DFT results

Q: What does r2SCAN ΔSCF give for an O atom (neighbours Ga at 1.88 Å (which has 4 O), In at 2.06 Å (5 O), In at 2.10 Å (5 O); 2.52 Å from the defect) at an O vacancy holding one H (charge -1; as H on metal; the missing O was bonded to 1 In, 1 Ga and 1 Zn; nearest metals In at 1.9 Å, Ga at 2.1 Å, Zn at 2.1 Å, Ga at 2.8 Å and Ga at 3.2 Å) in glassy InGaZnO4 (remark: not checked against measurements; a learned potential made the glass; it may ionize in a larger cell; metals trap two of the electrons, and in HSE06 such forms are almost never as stable as charge +1; without the cell's charged background, about 0.2 eV higher per unit of positive charge)?
A: The core-level O 1s binding-energy shift (relative to its element's mean in the defect-free film) is 0.01 eV.